Simulation summary

compound & space group & case & theory & remark & result \\
\hline
isolated neutral Ti–Os atom pair & - & pair energy minus the sum of the isolated-atom energies, lowest state found & scalar-relativistic MP2 & not checked against measurements; lacks spin-orbit coupling, which matters here; far from CCSD(T), as second order isn't enough & interaction energy (1.3 Å apart) 16.91 eV; interaction energy (1.4 Å apart) 4.505 eV; interaction energy (1.5 Å apart) -2.883 eV; interaction energy (1.6 Å apart) -7.051 eV; interaction energy (1.8 Å apart) -9.978 eV \\
ZrC & Fm-3m, #225 & Cu_Zr, Δμ_i ≤ 0 and vacancy E_f ≥ 0 as the only bounds on the rich limits, no limits from other compounds & r2SCAN meta-GGA & not checked against measurements & solution energy (Zr-rich, Cu from bulk Cu) 6.29 eV; solution energy (C-rich, Cu from bulk Cu) 5.15 eV \\